Simulation summary

| Formula | System | Theory | Remark | Result |
|---|---|---|---|---|
| the aqueous equilibrium [Ce(H2O)8]³⁺ + NO3⁻ ⇌ [Ce(NO3)(H2O)7]²⁺ + H2O | ligand, in any protonation state: nitrate | ωB97M-V/C-PCM//B3LYP-D4 with no outer waters | the same calculation in ωB97M-V/SMD missed its lab check | common logarithm of the equilibrium binding constant at 25 °C 8.0 |
| non-crystalline In2O3 | nearest metal to an H on metal at interstitial H (charge -1) | r²SCAN | such values missed their lab check, which had only other elements; a learned potential made the glass; some sites aren't minima in HSE06; some sites include a lasting rearrangement of the glass; most sites probably have a lower form | size of the quadrupole coupling C_Q of ¹¹⁵In, mean over the 3 sites where it's bonded to 6 O and 1 H 187 MHz |
| amorphous In-Zn oxide (In:Zn = 5:1) | O atom (bonded to 3 In; 3.42 Å from the defect) at interstitial H (charge -1; as a hydroxyl; nearest metals Zn at 2.5 Å, Zn at 2.6 Å, In at 2.7 Å, In at 2.7 Å and In at 2.8 Å) | LAK on r²SCAN geometries | such values missed their lab check; a learned potential made the glass; it may ionize in a larger cell; metals trap two of the electrons, and in HSE06 such forms are almost never as stable as charge +1 | NQCC C_Q for ¹⁷O 3.84 MHz |
| 4H-SiC | phosphorus–magnesium complex (P_C–Mg_Si), on the quasi-cubic site of C and the quasi-cubic site of Si, net spin 3 μB at charge +2 and 2 μB at charge +1 | r²SCAN | the spin is unsure; one charge would lose its carrier to a band; such energies were too low in their lab check | vertical emission energy for recombination of a conduction band electron with the defect in charge state +2 2.57 eV |